Calculated properties

## clean Si(001)-(2×1) surface, band of the bend of CH bonded to three Si (2 modes per cell) at the reacting site after the step PH3(g) → PH2* + H* (at the two atoms of one dimer (bare Si and bare C)), 2.4 nm² surface cell
rev-vdW-DF2 results
remark: not checked against measurements; the product may have lower forms
infrared band strength per cell for out-of-plane polarisation: 2.0 km/mol